First-principles data

According to r2SCAN ΔSCF, a complex of an yttrium-for-zirconium substitution and an aluminum-for-zirconium substitution (Y_Zr–Al_Zr) in HfZrO4 [Pc] (polar orthorhombic phase, Hf and Zr in alternate (001) planes, charge 0, atom: Y with 7 O at 2.19 to 2.37 Å, part of the defect) (remark: such values missed their lab check, which had only other elements) has an Y 3d XPS chemical shift vs. Y on the Hf site (q = -1) of 0.33 eV, an initial-state contribution to the Y 3d core-level shift relative to substitutional Y on the Hf site in charge state -1 of 0.31 eV and a final-state relaxation contribution to the Y 3d BE shift (reference: Y on the Hf sublattice at charge -1) of 0.02 eV.